WC gives the (110) surface plane of Y2ScZn (P4mm, No. 99) (4.8 Å film) a vacuum work function of 2.4 eV.